[optB88-vdW//rev-vdW-DF2] the reaction Al(CH3)2F* → Al(CH3)F* + CH3* on Rh(111) (remark: the same calculation in rev-vdW-DF2 missed its lab check): Ea from the adsorbed reactant = 0.04 eV, transition-state level on the energy profile, with the gas-phase reactant as zero = -1.84 eV
[optB88-vdW//rev-vdW-DF2] elementary step AlHF* → AlF* + H* at the Al/Rh-terminated (110) surface of RhAl (remark: the same calculation in rev-vdW-DF2 missed its lab check; a bond is so stretched that an adsorbate may be little more than its pieces): Ea from the adsorbed reactant = 0.02 eV
[RPBE//rev-vdW-DF2] SiCl3N(CH3)2(ads) → N(CH3)2(ads) + SiCl3(ads) on CoSi2(111) with Si termination (remark: only an estimate, as no saddle converged; the reactant is unbound in this method, so this means little): Ea from the adsorbed reactant = 1.68 eV
[r²SCAN+rVV10//rev-vdW-DF2] elementary step SiClOH* → OH* + SiCl* over the Si termination of hexagonal MoSi2(10-11) (remark: the same calculation in rev-vdW-DF2 missed its lab check): Ea from the adsorbed reactant = 0.24 eV
[rev-vdW-DF2] on Mo(111), the step Mo(cyclo-CCHCHCHCHCH)(C6H6)(a) → Mo(C6H6)(a) + cyclo-CCHCHCHCHCH(a) (remark: this method missed its lab check): Ea from the adsorbed reactant = 0.19 eV
[RPBE//rev-vdW-DF2] dissociation of Al(N(CH3)2)2Cl* into Al(N(CH3)2)2* and Cl* on Al-terminated γ-TiAl(110): Ea from the adsorbed reactant = 0.38 eV, transition-state level on the energy profile, with the gas-phase reactant as zero = -1.02 eV
[RPBE//rev-vdW-DF2] reaction MoH(Cp)* → MoH* + (Cp)* on Si-terminated Mo3Si(110): Ea from the adsorbed reactant = 2.57 eV
[RPBE//rev-vdW-DF2] CH2OH(ads) → CH2(ads) + OH(ads) on Mo5Si3(110) with Si termination: Ea from the adsorbed reactant = 0.52 eV
[rev-vdW-DF2] reaction TiCp(NH)Cl* → TiCpNCl* + H* on N/Ti-terminated TiN(100) (remark: this method missed its lab check): Ea from the adsorbed reactant = 1.48 eV
[optB88-vdW//rev-vdW-DF2] elementary step Al(N(CH3)2)Br2* ⟶ AlBr2* + N(CH3)2* on Al/Sc-terminated Al3Sc(111) (remark: the same calculation in rev-vdW-DF2 missed its lab check): Ea from the adsorbed reactant = 0.84 eV, transition-state level on the energy profile, with the gas-phase reactant as zero = -1.31 eV
[rev-vdW-DF2] reaction (Cp)* → CHCHCHCHCH* on Ni-terminated δ-Ni2Si(100) (axes b < a < c) (remark: this method missed its lab check): Ea from the adsorbed reactant = 1.07 eV
[r²SCAN+rVV10//rev-vdW-DF2] OCHNCHC(O)O* → OCHNCHCO* + O* on Cu(111) (remark: the same calculation in rev-vdW-DF2 missed its lab check): Ea from the adsorbed reactant = 1.04 eV
[rev-vdW-DF2] Al(CH3)2BrCl(ads) → Al(CH3)BrCl(ads) + CH3(ads) on Al3Ti(110) with Al termination (remark: this method missed its lab check): Ea from the adsorbed reactant = 0.89 eV
[RPBE//rev-vdW-DF2] SiCl3* dissociation into SiCl2* and Cl* on the Si-terminated C49-TiSi2(021) surface (a < c < b): Ea from the adsorbed reactant = 0.42 eV
[RPBE//rev-vdW-DF2] elementary step cyclo[C(C(C)(CH))CHCHC(CH2)CHCH]* -> cyclo[C(C(C)2)CHCHC(CH2)CHCH]* + H* on the Ru(0001) surface: Ea from the adsorbed reactant = 0.51 eV
[r²SCAN+rVV10//rev-vdW-DF2] reaction Ru(acac)3* → Ru(acac)2* + acac* on Al-terminated RuAl(100), acac: acetylacetonate (remark: the same calculation in rev-vdW-DF2 missed its lab check; the path may rise further; only an estimate, as no saddle converged): Ea from the adsorbed reactant = 0.48 eV, transition-state level on the energy profile, with the gas-phase reactant as zero = -2.95 eV
[r²SCAN+rVV10//rev-vdW-DF2] SiICH2CHCH2(a) → SiCH2CHCH2(a) + I(a) on the Si-terminated (111) face of NiSi2 (remark: the same calculation in rev-vdW-DF2 missed its lab check): Ea from the adsorbed reactant = 0.24 eV
[RPBE//rev-vdW-DF2] reaction Al(CH3)(Cp)* → Al(Cp)* + CH3* on Al/Ir-terminated IrAl(110): Ea from the adsorbed reactant = 1.64 eV
[RPBE//rev-vdW-DF2] scission of C2H2* into CHC* and H* on the (011) face of IrSi terminated by Si (axes b < a < c): Ea from the adsorbed reactant = 1.23 eV, transition-state level on the energy profile, with the gas-phase reactant as zero = -0.34 eV
[optB88-vdW//rev-vdW-DF2] the reaction cyclo[C(CH2CH3)CH2CH2CH2CH]* → cyclo[C(CH2CH3)CH2CH2CHCH]* + H* on Ni(111) (remark: the same calculation in rev-vdW-DF2 missed its lab check): Ea from the adsorbed reactant = 0.39 eV, transition-state level on the energy profile, with the gas-phase reactant as zero = -0.67 eV
[rev-vdW-DF2] elementary step MoO2(NH3)Cl* → MoO2(NH2)Cl* + H* on β-Mo2N(001) (Mo/N termination) (remark: this method missed its lab check): Ea from the adsorbed reactant = 0.50 eV
[r²SCAN+rVV10//rev-vdW-DF2] SiHCl3* → SiCl3* + H* on Si-precovered Ni/Si-terminated NiSi(111) (2.6 Si/nm²), 1.16 nm² cell (remark: the same calculation in rev-vdW-DF2 missed its lab check on clean surfaces' barriers): Ea from the adsorbed reactant = 0.47 eV, transition-state level on the energy profile, with the gas-phase reactant as zero = 0.06 eV, change in transition-state energy from the clean surface, with both energies relative to the gas = 0.20 eV
[r²SCAN+rVV10//rev-vdW-DF2] the reaction CH3CHCHCH2* → CH2CHCHCH2* + H* on Ir(111) (remark: the same calculation in rev-vdW-DF2 missed its lab check): Ea from the adsorbed reactant = 0.55 eV
[optB88-vdW//rev-vdW-DF2] elementary step CH3NH* → CH2NH* + H* on the N-terminated (10-11) surface of ε-phase TaN (remark: the same calculation in rev-vdW-DF2 missed its lab check): Ea from the adsorbed reactant = 1.02 eV
[RPBE//rev-vdW-DF2] elementary step CoH(PF3)4* → Co(PF3)4* + H* at the Al/Co-terminated (110) surface of CoAl (remark: the reactant is unbound in this method, so this means little): Ea from the adsorbed reactant = 0.82 eV
[rev-vdW-DF2] decomposition of surface-bound NHNH to 2 surface-bound NH fragments on hafnium/nitrogen-terminated HfN(100) (remark: this method missed its lab check; the program warned about an electronic state): Ea from the adsorbed reactant = 1.10 eV, transition-state level on the energy profile, with the gas-phase reactant as zero = -1.97 eV
[r²SCAN+rVV10//rev-vdW-DF2] AlBr2I(a) → AlBr2(a) + I(a) on the Al-terminated (110) face of Al3Ta (remark: the same calculation in rev-vdW-DF2 missed its lab check): Ea from the adsorbed reactant = 0.42 eV, transition-state level on the energy profile, with the gas-phase reactant as zero = -2.21 eV
[optB88-vdW//rev-vdW-DF2] CH3N(CH3)CH2CHCH2(a) → N(CH3)2(a) + CH2CHCH2(a), θ-CuAl2(001), Al termination (remark: the same calculation in rev-vdW-DF2 missed its lab check): Ea from the adsorbed reactant = 0.85 eV, transition-state level on the energy profile, with the gas-phase reactant as zero = -1.18 eV
[r²SCAN+rVV10//rev-vdW-DF2] reaction Ru(tmm)* → Ru(CH2C(CH)CH2)* + H* on Ru/Si-terminated CsCl-type RuSi(110), tmm: trimethylenemethane (remark: the same calculation in rev-vdW-DF2 missed its lab check): Ea from the adsorbed reactant = 1.11 eV
[r²SCAN+rVV10//rev-vdW-DF2] scission of SiF3N(CH3)2* into SiF2N(CH3)2* and F* on the (011) face of PtSi terminated by Si (axes b < a < c) (remark: the same calculation in rev-vdW-DF2 missed its lab check): Ea from the adsorbed reactant = 0.47 eV, transition-state level on the energy profile, with the gas-phase reactant as zero = -0.62 eV
[optB88-vdW//rev-vdW-DF2] reaction Ta(N(CH3)2)2* → Ta(N(CH3)2)* + N(CH3)2* on Si-terminated TaSi2(10-12) (remark: the same calculation in rev-vdW-DF2 missed its lab check): Ea from the adsorbed reactant = 0.59 eV
[optB88-vdW//rev-vdW-DF2] BCl3* → BCl2* + Cl* on Co(0001) (remark: the same calculation in rev-vdW-DF2 missed its lab check): Ea from the adsorbed reactant = 0.05 eV, transition-state level on the energy profile, with the gas-phase reactant as zero = -1.17 eV